Within DFT (r2SCAN), the (010) Dy3InS6 surface in Pnnm, No. 58 (outermost layer half a layer of In, subsurface S) (remark: 4f levels left out) is found to have a calculated surface band gap of 0.87 eV.
Within r2SCAN+rVV10 with HSE06 band edges, H vacancy in C10H16N2O7 in P1 (site 1a at 0.67 0.71 0.48, in equilibrium with the phases into which the crystal would decompose) (remark: further charges may be stable) is found to have an E_form (E_F at midgap) of 1.41 eV.